DFT results

[Bi(C2H3O2)2(H2O)5]+ (solvent: water), tricapped trigonal prismatic, singlet, ligand bound by 4 carboxyl O; ligand, in any protonation state: acetate
functional: B3LYP-D4/C-PCM with 12 explicit outer waters
mean coordination bond length ⟨Bi–O(carboxyl)⟩: 2.539 Å
mean Bi–O(H2O) bond length: 2.623 Å
number of H-bonds donated by the solute to the outer waters: 10
no. of H-bonds accepted from outer H₂O: 7